GGA-PBEsol predicts that Al3PAs2 [I-4m2] (remark: doubtful: two programs disagree under PBEsol) has a c-axis lattice thermal conductivity at 300 K of 37.02 W/m·K.
r2SCAN+D3(BJ) gives CuGa3P2Se2 [P-4m2, no. 115] a calculated minimum direct energy gap of 0.881 eV.
GW (G0W0@r2SCAN) gives GeSi5 [Imm2, no. 44] (in the SnSi5 lattice) a calculated minimum direct energy gap of 1.790 eV.
HSE06 gives LiNbCu4 [F-43m, no. 216] an E_f of 0.2 eV per atom.
HSE06 predicts that Ag3ScIn2Se6 [C2/m, no. 12] has an average bond length from Sc to its 6 closest atoms of 2.726 Å and an average bond length from In to its 6 closest atoms of 2.752 Å.
HSE06+D3(BJ) gives HfSnPtSe6 [R3, no. 146] (ε_biax = +2.4% in the (0001) plane, all other strains zero) a calculated minimum direct energy gap of 1.548 eV, a strain energy E_s of 11.79 meV per atom and an average of the two in-plane principal stresses (tension taken as positive) of 3.222 GPa.
PBEsol0 predicts that Sr3Al2O6 [I4/mmm, no. 139] (P = 6 GPa) has a V/N of 12 Å^3/atom.
r²SCAN gives WP2 [Immm, no. 71] (in the TaP2 lattice) a mean nearest-neighbour (NN) spacing of 2.463 Å and an avg. NN distance at the W site (8 neighbors) of 2.584 Å.
PET-MAD-S 1.6 (machine-learned potential) gives NaPbSeI [R3m, no. 160] a V/N of 32 Å^3/atom.
HSE06 predicts that Ti2SiGe [P2/m] (remark: doubtful) has a Fermi-surface average of v_F of 4.448 10⁵ m/s.
HSE06 predicts that NaRuO3 [R-3c, no. 167] (remark: doubtful) has a calculated minimum direct energy gap of 1.780 eV.
PET-OMAD-S+D3(BJ) (machine-learned potential) predicts that ordered AlAs0.4Sb0.6 [I-4m2, no. 119] (biaxially strained by +1% in the (001) plane) has a V/N of 26 Å^3/atom.